crystal; space group; system; method; remark; result
Y4AsP2Se; P2/m; -; r²SCAN+SOC; -; DOS within ~0.2 eV of E_F 0.208 states/eV per atom
NaCuH2S2; Pm; -; DFT-LDA; doubtful: it includes the strain energy of another functional's geometry; ΔE_f -0.49 eV per atom
MnFeRhGe (manganese iron rhodium germanide); F-43m; (111) biaxial strain, ε = -2.4%; DFT (PBEsol); -; "unit-cell parameter a 5.769 Å; D_calc 9.917 g/cc; mean nearest-neighbour distance 2.467 Å; shortest Fe–neighbor distance in the first coordination shell 2.460 Å; longest Fe–X distance (X = first-shell neighbor) 2.610 Å; perpendicular strain ε_⊥ along the (111) normal 2.147 %"
Al2SeS; P2/m; -; DFT (r2SCAN); -; bulk modulus K 38 GPa
Sr2CoAl2O6; C2/m; -; DFT (PBEsol); -; max. atomic spin moment m_s 2.561 Bohr magnetons
Bi3Sb2S2; C2/m; -; DFT-LDA; -; DOS within ~0.2 eV of E_F 0.323 states/eV per atom
intermetallic Cu7Ni; Fm-3m; -; EAM (force field); -; "Poisson's ratio from the Hill-averaged bulk and shear moduli 0.324; longitudinal sound velocity v_l (polycrystalline) 4.841 km/s; v_t (polycrystal) 2.469 km/s; Debye temperature from elastic wave velocities 362.6 K"
intermetallic V15Fe; Cmmm; -; PET-MAD-S 1.6 (machine-learned potential); -; mean atomic volume 13.2 A^3/atom